Simulation summary

compound & case & method & magnitude of the transition state's imaginary frequency (rigid slab) [cm-1] & net Bader charge on the adsorbate in the transition state [e] & zero-point correction to the forward barrier [eV] \\
\hline
reaction Ru(cyclo[C(CHCH3)CHCHCHCH])(dmpd)* → Ru(dmpd)* + cyclo[C(CHCH3)CHCHCHCH]* on Ru(0001) & dmpd: 2,4-dimethylpentadienyl & rev-vdW-DF2 & 50 & -0.76 & 0.03 \\